DFT results

- Sr2La2CoRh (space group Amm2), 1 + 1 superlattice: HSE06 volume 32 Å³/atom
- Rb2MnBr4 (space group I4/mmm): MGGAC (remark: not the ground state) magnetic moment per atom 0.7 Bohr magnetons per atom
- Hf2SiGeO8 (space group I-4m2), SL with (m, n) = (1, 1): PBEsol reciprocal of the direction-averaged inverse hole effective mass 2.703 m₀
- Sc2MnFeCoAl (space group P2/m), 2 + 2 superlattice: PBEsol volumetric mass density 5.591 g/cm^3, nearest-neighbor distance averaged over all atoms 2.565 Å, cell length a 4.943 Å, b-axis length 4.820 Å, cell parameter along the c axis 14.29 Å, cell angle beta (conventional cell) 90.41 °